Calculated properties

According to hybrid DFT (HSE06), a (100) slab of tetragonal LaNi₂BiAs (P4/nmm) (8.8 Å film) (remark: doubtful: the cells may differ in a second way, such as a distortion that only some of them made, so their differences needn't come from the stated change) has a WF of 3.98 eV.
At the PBEsol+DMFT level, a film with its surfaces parallel to the (110) planes of NaBa₂RuO₆ (about 12 Å thick, with N for the outermost O) (remark: doubtful: differences from other cells or methods may come from unequal k-meshes, smearings or other settings) shows a highest long-lived on-site d-electron moment in the paramagnetic (PM) phase of 0.779 μB and a max. d-shell μ_inst of 1.764 μB.
According to WC, Bi incorporated on the Be sublattice in zinc-blende BeS (F-43m) (1 in 16) (remark: doubtful: the moment doesn't fit the electron count, so bands are partly filled on this k-mesh) has a net spin magnetisation per cell of 0.897 μB and a highest spin moment of any atom of 0.171 μB.
At the DFT (LDA) level, a (10-10) slab of hexagonal Mg₃ZnAl₃Ge₂ (P-62m) (11.7 Å film) (remark: doubtful: it includes the strain energy of another functional's geometry) shows a surface energy σ of 0.96 J m⁻².
At the r2SCAN+D3(BJ) level, a two-dimensional structure of rhombohedral AgSCO₃F₃ (R-3) (2 layers) shows an electron affinity (EA) of 3.75 eV.
At the DFT-PBEsol level, the (100) surface of Y2IrNi (P21/m) (5.2 Å film) shows a computed band gap E_g of 0.00 eV.
At the hybrid DFT (HSE06) level, P incorporated on the O sublattice (site 3 of 6) in rhombohedral Cd₃In₂O₆ (R3m) (16.7% P) shows a computed E_gap (HOMO-LUMO) of 0.000 eV.
At the GW (G0W0@r2SCAN) level, monoclinic Ga₆P₅As (C2) shows a computed band gap E_g of 2.20 eV.
According to LDA (VWN), a (110) slab of tetragonal VPt (P4/mmm) (9.4 Å film) has a N(E) within ~0.2 eV of E_F of 1.102 states/eV per atom.
According to DFT (r2SCAN), a film with its surfaces parallel to the (0001) planes of RhPd (about 9 Å thick ({0001} on the underlying hexagonal axes)) has a N(E) within ~0.2 eV of E_F of 1.554 states/eV per atom.
According to DFT (r2SCAN), cubic Cs₂AgGaCl₆ (Fm-3m) has a mean atomic volume of 27.1 Å3/atom.
According to DFT (LDA), a (100) slab of tetragonal YRh₂As₂ (P4/nmm) (8.3 Å film) has a WF of 4.44 eV.
At the DFT-PBEsol level, a (11-20) slab of hexagonal ScSH (P-6m2) (6.9 Å film) shows a valence band maximum below the vacuum level of 5.20 eV.
At the hybrid DFT (HSE06) level, a (11-20) slab of trigonal BaCo₂F₆ (P-31m) (8.0 Å film) shows a surface energy σ of 0.49 J m⁻².
According to DFT-PBEsol, Te substituting for P (4-fold site) in LiP (P21/c) (1 in 32) has a net spin magnetisation per cell of 1 μB and a highest spin moment of any atom of 0.192 μB.
At the hybrid DFT (HSE06) level, orthorhombic Pt₃ZnPbSb (Amm2) shows a N(E) within ~0.4 eV of E_F of 0.276 states/eV per atom and a mixing energy relative to Pt₃ZnSb₂ and Pt₃ZnPb₂ in the Cmcm structure of 0.678 meV/atom.